Calculated properties

AlMe2Cl adsorbed on amorphous Si2N2O with 1.7 NH2, 3.4 OH and 3.4 NH per nm², coverage 0.85 per nm², intact; ωB97M-V//r²SCAN+rVV10 (remark: not checked against measurements; one small patch, and a learned potential made the glass; counts from the monomer, though the vapour can be largely dimers; the surface is metastable, as it has a lower form); E<sub>ad</sub> (negative values indicate attraction to the surface) -1.60 eV
the aqueous equilibrium [Ni(H2O)6]²⁺ + C4H4O5²⁻ ⇌ [Ni(C4H4O5)(H2O)5] + H2O, ligand, in any protonation state: L-malate; r²SCAN-D4/SMD//B3LYP-D4 with no outer waters (remark: the same calculation in ωB97M-V/SMD missed its lab check; the method's mean absolute error on like measurements is 8.8 log units); log K for binding at 25 °C 13.7